At the r2SCAN with HSE06 band edges level, a Fe_i center in rutile SnO2 (Δμ_i = 0 for all elements, relative to the elemental phases) (remark: a lower state may be missing; an unsure finite-size correction; not checked against measurements) shows a ΔH_f (E_F = E_VBM + E_g/2) of -0.66 eV and a preferred defect charge q with the electron chemical potential at mid-gap of 3 e.
According to HSE06 on r2SCAN geometries, an O atom (bonded to 4 In; 3.70 Å from the defect) at interstitial H (charge +1; as a hydroxyl; nearest metals Zn at 2.4 Å, Zn at 2.6 Å, In at 2.6 Å, In at 2.8 Å and In at 3.0 Å) in amorphous indium zinc oxide with an atomic In:Zn ratio of 1:1 (remark: such values missed their lab check; a learned potential made the glass) has a C_Q(¹⁷O) of 2.03 MHz.
At the rev-vdW-DF2 level, the reaction Ru(CH2CHCHCH2)(PhEt)* → Ru(CH2CHCHCH)(PhEt)* + H* on Ru(10-11) (PhEt: ethylbenzene) (remark: this method puts whole depositions too far uphill) shows a ΔE_r (each adsorbed species calculated separately) of -0.06 eV.
According to HSE06, Be2Zr [#191] (structure optimized with r2SCAN) (remark: the lattice has imaginary phonons at 295 K in one or more functionals) has an average Fermi velocity of 5.78 ×10⁵ m/s.